Computed values

Task: estimate the DFT-r2SCAN result for the (10-11) CoCu surface [R-3m, no. 166] (thickness t = 4.3 Å).
Answer: work function 4.66 eV

Q: What does DFT-r2SCAN give for the (110) Bi4Sc5Sn surface [I4/m, no. 87] (thickness t = 13.2 Å)?
A: The work function is 4.49 eV.

Task: estimate the optB86b-vdW result for the (0001) TaZn3 surface [P6_3/mmc, no. 194] (thickness t = 15.5 Å).
Answer: work function 4.41 eV

Task: estimate the DFT-PBEsol result for the (100) surface of Pd7AlGe2 [I4/mmm] (4.0 Å film).
Answer: work function 4.72 eV

Task: estimate the DFT-r2SCAN result for the (10-10) surface of Au3Cu [R-3m] (8.2 Å film).
Answer: work function 5.06 eV

Task: estimate the DFT-r2SCAN result for the (10-10) Sb2SiZr6 surface [P-62m, no. 189] (thickness t = 13.0 Å).
Answer: work function 3.74 eV

Task: estimate the MVS result for a slab model of the (100) surface of B2La3N4 (approximately 7 Å thick).
Answer: work function 2.82 eV

Q: What does DFT-PBEsol give for the (110) surface of CaScZnGa [F-43m] (12.2 Å film)?
A: The work function is 3.42 eV.

Task: estimate the DFT-r2SCAN result for the (100) C3Nb2Ta surface [P4/nmm, no. 129] (thickness t = 4.7 Å).
Answer: work function 4.01 eV

Q: What does DFT-HSE06 give for the (110) surface of HfPdCu [I4mm] (11.9 Å film)?
A: The work function is 4.38 eV.

Task: estimate the DFT-r2SCAN result for the (100) CoFe2Pt surface [I-4m2, no. 119] (thickness t = 5.4 Å).
Answer: work function 4.46 eV

Task: estimate the rev-vdW-DF2 result for the (010) Ge2HfZr surface [Pmc2_1, no. 26] (thickness t = 10.7 Å).
Answer: work function 3.98 eV

Task: estimate the HSE12s result for the (10-10) Hf3N surface [R-3c, no. 167] (thickness t = 8.0 Å).
Answer: work function 3.16 eV

Q: What does r²SCAN+SOC give for the (001) CHf2Zn surface [Cmcm, no. 63] (thickness t = 8.9 Å)?
A: The work function is 4.00 eV.

Q: What does DFT-HSE06 give for the (001) CaGa4Ir surface [Pmma, no. 51] (thickness t = 13.8 Å)?
A: The work function is 3.31 eV.

Q: What does DFT-PBEsol give for the (110) BPd2 surface [Pnnm, no. 58] (thickness t = 13.8 Å)?
A: The work function is 4.46 eV.

Task: estimate the DFT-HSE06 result for a (101) film of CaCu4Zn4 (about 11 Å thick (on the ordered crystal's own axes), with Li for the outermost Cu).
Answer: work function 3.28 eV

Task: estimate the DFT-PBEsol result for the (11-20) IPSrZr surface [R3m, no. 160] (thickness t = 6.0 Å).
Answer: work function 2.59 eV

Task: estimate the DFT-PBEsol result for the (100) ScSiSm surface [I4/mmm, no. 139] (thickness t = 4.2 Å).
Answer: work function 2.80 eV

Task: estimate the DFT-PBEsol result for the (010) surface of NbVC [C2/m] (7.5 Å film).
Answer: work function 3.54 eV

Task: estimate the DFT-r2SCAN result for the (110) Co3Ti4W surface [P4/mmm, no. 123] (thickness t = 6.4 Å).
Answer: work function 4.39 eV

Task: estimate the DFT-PBEsol result for the (100) Au3CoCu2Sn6 surface [C2/m, no. 12] (thickness t = 19.4 Å).
Answer: work function 4.70 eV

Q: What does DFT (LDA) give for the (100) Ge2TiZr2 surface [P4/mbm, no. 127] (thickness t = 10.4 Å)?
A: The work function is 3.79 eV.

Task: estimate the DFT-PBEsol result for the (101) AgCu9 surface [P4/mmm, no. 123] (thickness t = 5.1 Å).
Answer: work function 4.56 eV